Calculated properties

| Formula | Space group | Theory | Result |
|---|---|---|---|
| Sr3La2N4 | C2/m | r2SCAN | average volume per atom 21.6 Å³/atom |
| CrCaSiO$_5$ | C2/c, No. 15 | r²SCAN+U | CBM effective mass 0.95 m_e |
| Ti5Co6Cu | Immm | r2SCAN | compression modulus 165 GPa |
| CeTlS$_2$ | R$\bar{3}$m, No. 166 | HSE06 | calculated E$_g$ 2.54 eV |